DFT results

Formula; System; Method; Remark; ⁹¹Zr quadrupole coupling constant CQ [MHz]
m-zirconia; Cu_{Zr} defect, charge 0, spin 1/2, about C1 symmetry, nucleus: Zr with 7 O at 2.05 to 2.28 Å, 2.11 Å from the atom with the most spin; r2SCAN on HSE06 geometries; not checked against measurements; -20.2